DFT results

atomic Si adsorbed on Si-terminated C54-TiSi2(111) / optB88-vdW//rev-vdW-DF2 (remark: the same calculation in rev-vdW-DF2 missed its lab check; the surface itself rearranges) / E_form using SiH4 gas and H2 gas as references 0.15 eV
N-doped amorphous In-Zn-O (one N_O, In:Zn = 5:1), oxygen position formerly bound to one zinc (2.07 Å) and three indium atoms (2.16, 2.19, 2.33 Å) / DD-PBE0 (remark: a learned potential made the glass; not checked against measurements, and a related check on crystals missed; a single hole may be bound too weakly; one site in one model; includes a lasting rearrangement of the glass) / (+1/0) defect level below the bottom of the conduction band 0.22 eV / (+1/0) defect level above the top of the valence band 2.32 eV
gaseous La(NHMe)3 / PBE0-D3(BJ) / dipole moment 0.01 D / highest occupied molecular orbital eigenvalue, ε_HOMO -5.52 eV / calculated ε_LUMO − ε_HOMO 4.56 eV / zero-point correction 412.3 kJ mol⁻¹ / standard molar entropy at 298 K 462 J/(mol K) / ω of the strongest IR band (harmonic) 3001 cm-1
amorphous Si3N4 surface with 4.3 NH2 nm⁻² and 4.3 NH nm⁻², MoO2Cl2 adsorbed on a full inhibitor layer of 1,2,4-triazole (bound by triazole + NH2* → C2H2N3* + NH3; 3.4 per nm²), less one molecule per cell,, lateral cell area 1.16 nm², under 10 Pa of gas / transition-state theory on optB88-vdW//r2SCAN+rVV10 (remark: not checked against measurements; one patch of a glass that a learned potential made; the slab has a lower form; with estimated vibrations) / log10 of the equilibrium fractional coverage by the intact molecule at 400 °C, ignoring reactions -3.1
Pd (single atom) / free-standing pristine 1L 1T-HfSe2 / r2SCAN+rVV10 (remark: this method missed its lab check; may not be converged) / ΔETS for atom permeation, referenced to the gas-phase atom -1.60 eV / ΔETS for passing through the sheet (ref. bulk Pd) 2.84 eV
clean W(100), one impact of a neutral 25 eV He atom, projectile launched perpendicular to the surface, aimed to miss top-layer tungsten by 1.27 Å and tungsten 1.5 Å deep by 1.01 Å, 0 K substrate, depths taken from the highest host atom, negative above it / r2SCAN molecular dynamics (remark: one trajectory, not a mean) / slab kinetic energy at 73.3 fs 1.13 eV
vdW heterobilayer (top layer PtSe2, bottom layer ZrS2, 0° twist, AbC BcA stacking), stacking written from the bottom layer up, anion sites capitalized, lattice mismatch fully accommodated by strain / rev-vdW-DF2 with spin-orbit coupling (remark: not checked against measurements) / valence-band maximum (VBM) at Γ vs. vacuum above the slab -5.609 eV / share of the VBM partial charge density in layer 1 from the bottom 0.00 % / share of the VBM partial charge density in layer 2 from the bottom 100 % / conduction band minimum at M relative to the top vacuum level -5.355 eV / layer-resolved CBM weight (layer 1, numbered bottom to top) 99 % / layer-resolved CBM weight (layer 2, numbered bottom to top) 1 %
amorphous InGaZnO4 (a-InGaZnO4), O atom (neighbours Ga at 1.81 Å (which has 4 O), Zn at 1.94 Å (4 O), Zn at 2.01 Å (3 O), Zn at 2.46 Å (5 O); 2.49 Å from the defect) at interstitial H (charge -1; as H on metal; nearest metals Zn at 1.7 Å, Zn at 1.8 Å, Ga at 3.0 Å, Ga at 3.0 Å and Zn at 3.2 Å) / HSE06 on r2SCAN geometries (remark: such values missed their lab check; a learned potential made the glass; usually not the lowest form at this charge; the sign means little, as η is near 1) / ¹⁷O quadrupolar coupling constant C_Q 3.34 MHz / quadrupolar asymmetry parameter ηQ 0.93